Computed values

Within r2SCAN+SOC, a neutral Ag vacancy (site 3 of 3) in Ag3CuIn8 in P422 (24-atom cell, from the pure elements) (remark: doubtful: it includes the strain energy of another functional's geometry) is found to have a formation energy of 0.42 eV.
A neutral yttrium vacancy in tetragonal LaYRh$_{4}$Si$_{4}$ in #123 (40-atom simulation cell, with respect to the elemental phases) was studied in r2SCAN-L (remark: doubtful: it includes the strain energy of another functional's geometry), where its formation energy equals 4.06 eV.
Within r2SCAN, a neutral Co vacancy (14-fold site) in Fe5Co6Si in Immm (24-atom cell, from the pure elements) is found to have a formation energy of 1.74 eV.
Within PBEsol, a neutral palladium vacancy (site 2 of 3) in tetragonal Mg$_{4}$NbPd$_{5}$ in #123 (40-atom simulation cell, with respect to the elemental phases) is found to have a formation energy of 2.50 eV.
Within LDA, a neutral mercury-on-antimony antisite in cubic mercury pyroantimonate (Hg$_{2}$Sb$_{2}$O$_{7}$) in #227 (44-atom simulation cell, with respect to the elemental phases) (remark: doubtful: it includes the strain energy of another functional's geometry) is found to have a formation energy of 6.47 eV.
Within r2SCAN+rVV10, a neutral oxygen vacancy (next to 1 Pb and 1 Ti) in trigonal Ba$_{3}$Ti$_{2}$PbO$_{9}$ in #164 (30-atom simulation cell, with respect to the elemental phases) is found to have a formation energy of 2.13 eV.
Within r2SCAN, a neutral calcium self-interstitial in trigonal CaMgCu$_{2}$P$_{2}$ in #164 (24-atom simulation cell, with respect to the elemental phases) is found to have a formation energy of 2.39 eV.
A neutral copper vacancy in orthorhombic Pt$_{2}$CuAl in #47 (32-atom simulation cell, with respect to the elemental phases) was studied in PBEsol, where its formation energy equals 1.04 eV.
A neutral phosphorus vacancy in trigonal YCo$_{2}$P$_{2}$ in #164 (30-atom simulation cell, with respect to the elemental phases) was studied in PET-OMat-S (machine-learned potential), where its formation energy equals 4.01 eV.
A neutral niobium-on-tungsten antisite (site 3 of 3) in trigonal NbW$_{3}$S$_{3}$Se$_{5}$ in #156 (36-atom simulation cell, with respect to the elemental phases) was studied in rVV10, where its formation energy equals -0.88 eV.
A neutral zinc-on-magnesium antisite in rhombohedral ordered CaMg$_{1.5}$Zn$_{0.5}$ in #166 (24-atom simulation cell, with respect to the elemental phases) was studied in BEEF-vdW (remark: doubtful: it includes the strain energy of another functional's geometry), where its formation energy equals -0.24 eV.
A neutral aluminum self-interstitial in trigonal Y$_{3}$IrNi$_{2}$Al$_{3}$ in #157 (27-atom simulation cell, with respect to the elemental phases) was studied in OFR2 (remark: doubtful: it includes the strain energy of another functional's geometry), where its formation energy equals 0.69 eV.
The neutral hydrogen interstitial in rhombohedral Ga$_{4}$BAs$_{3}$Sb$_{2}$ in #160 (40-atom simulation cell, with respect to the elemental phases) was studied in BEEF-vdW (remark: doubtful: it includes the strain energy of another functional's geometry), where its formation energy equals 0.85 eV.
A neutral N interstitial in SrMg6Al2 in P4/mmm (72-atom cell, from the pure elements) was studied in optB88-vdW (remark: doubtful: it includes the strain energy of another functional's geometry), where its formation energy equals -1.48 eV.
Within PBEsol, a neutral zinc vacancy (8-fold site) in tetragonal Zr$_{5}$RhZn$_{4}$ in #123 (40-atom simulation cell, with respect to the elemental phases) is found to have a formation energy of 1.68 eV.
Within PBEsol, a neutral calcium vacancy (15-fold site) in monoclinic Ca$_{2}$GaAl$_{2}$ in #12 (30-atom simulation cell, with respect to the elemental phases) is found to have a formation energy of 2.54 eV.